{"formula": "PtAl2 (platinum dialuminide)", "sg": "Fm-3m", "case": "cubic fluorite phase, isotropic in-plane tensile strain in (111), stress-free along the normal", "xc": "r²SCAN", "remark": "past the first instability in r2SCAN", "volumetric strain under a biaxial strain of 8% [%]": 8.9, "volumetric strain under a biaxial strain of 10% [%]": 11.4, "volumetric strain under a biaxial strain of 12% [%]": 14.2, "volumetric strain under a biaxial strain of 14% [%]": 17.0, "volumetric strain under a biaxial strain of 16% [%]": 20.0, "volumetric strain under a biaxial strain of 18% [%]": 23.0}
{"formula": "Ru (ruthenium)", "sg": "P6_3/mmc", "case": "ordered alloy with Sn substituting for 1 of 16 Ru atoms, neutral Ru15Sn supercell, space group P-6m2, uniaxial tension along [0001], all other stress components relaxed", "xc": "r²SCAN", "remark": "run without spin, though a magnetic state lies lower at the highest stress", "volume strain εV in tension at ε = 11.2% [%]": 6.4, "volume strain εV in tension at ε = 12.5% [%]": 7.2, "volume strain εV in tension at ε = 15% [%]": 8.6, "volume strain εV in tension at ε = 17.5% [%]": 10.0}
{"formula": "GaSb", "sg": "F-43m", "case": "under a constant hydrostatic pressure of 8 GPa, in tension along [111], other stresses relaxed, stress and strain counted from the hydrostatic state", "xc": "r²SCAN", "volume strain εV in tension at ε = 1% [%]": 0.5, "volume strain εV in tension at ε = 2.5% [%]": 1.2, "volume strain εV in tension at ε = 5% [%]": 2.5, "volume strain εV in tension at ε = 7.5% [%]": 3.8, "volume strain εV in tension at ε = 10% [%]": 5.3, "volume strain εV in tension at ε = 12.5% [%]": 6.7}
{"formula": "Al3Ru2", "sg": "I4/mmm", "case": "Os2Al3 structure, sheared on the (001) plane in the [010] direction, all other stresses zero", "xc": "r²SCAN", "volumetric strain at a shear strain of 21% [%]": 3.7, "volumetric strain at a shear strain of 22.9% [%]": 4.4, "volumetric strain at a shear strain of 24.5% [%]": 5.0, "volumetric strain at a shear strain of 26.2% [%]": 5.7, "volumetric strain at a shear strain of 28% [%]": 6.6}
{"formula": "Al3Sc (scandium trialuminide)", "sg": "Pm-3m", "case": "L12, [110] uniaxial compression, all other stresses zero", "xc": "r²SCAN", "remark": "past the first instability in r2SCAN", "ΔV/V0 at a compressive strain of 18% [%]": -13.1, "ΔV/V0 at a compressive strain of 20% [%]": -14.6, "ΔV/V0 at a compressive strain of 22% [%]": -15.7, "ΔV/V0 at a compressive strain of 24% [%]": -17.0, "ΔV/V0 at a compressive strain of 26% [%]": -19.0, "ΔV/V0 at a compressive strain of 28% [%]": -20.6}